{"formula": "MnMo7", "sg": "P4/mmm", "xc": "WC", "DOS near EF (about ±0.2 eV) [states/eV per atom]": 0.861, "spin polarization around the Fermi energy [%]": 31.30, "maximum local spin moment [μ_B]": 1.592}
{"formula": "Cu4Sc4Se7S", "sg": "Imm2", "case": "at the lattice parameters of Cu4In4Se7S", "xc": "r2SCAN", "remark": "doubtful", "effective mass of electrons [mₑ]": 1.15}
{"formula": "SrPdNiGa5", "sg": "Imm2", "xc": "MGGAC", "DOS near EF (about ±0.2 eV) [states/eV per atom]": 0.272}
{"formula": "KMgBiI6", "sg": "P312", "case": "under biaxial strain of +0.5% in the (0001) plane", "xc": "TASK", "effective mass of electrons [mₑ]": 2.36}
{"formula": "PbZn4Te5", "sg": "R-3m", "case": "at a pressure of 2 GPa", "xc": "PBEsol", "volume [Å^3/atom]": 24}
{"formula": "Sr2UCdO6", "sg": "Fm-3m", "xc": "MACE-MPA-0 (machine-learned potential)", "lowest zone-center optical phonon frequency (negative if imaginary) [cm^-1]": -194.5}
{"formula": "BaLaFeHfO6", "sg": "I-4", "xc": "PBEsol+DMFT", "remark": "not the ground state", "largest persistent d-electron local moment in the paramagnet [μ_B]": 4.708, "largest instantaneous d-shell moment m_inst [μ_B]": 4.734}
{"formula": "Pb5SnSe6", "sg": "P-3m1", "case": "under biaxial strain of +3% in the (11-20) plane", "xc": "HSE06", "lattice strain Δd/d0 of the (11-20) planes [%]": -2.043}